- MoNb (Cmmm, No. 65), +3% biaxial strain in the (100) plane: GGA-PBEsol lowest zone-centre optic mode frequency (negative when imaginary) 183.0 cm-1